Within rev-vdW-DF2, the Si₃H₈* → SiH₃SiH₂SiH₂* + H* step on Si-terminated TaSi₂(101̄2) at a N(CH₃)₂ precoverage of 3.9 nm⁻² (surface cell area 1.53 nm²) (remark: this method missed its lab check on clean surfaces' barriers; an adsorbed state may be short-lived; it may split as it lands; the surface itself rearranges; the layer rearranges into a higher form than its reference, and a lower one may exist) is found to have an activation energy (Ea) relative to the adsorbed reactant state of 0.44 eV.
an O vacancy in amorphous In-Sn oxide (In:Sn = 5:1) (mean over sites) was studied in r²SCAN (remark: a learned potential made the glass; probably too shallow; leaves out levels buried in the valence band, so may be too shallow; some of its traps are shallow in r2SCAN, and may ionise in a larger cell), where its filled Kohn-Sham defect level relative to the conduction band minimum, charge 0 equals -0.21 eV.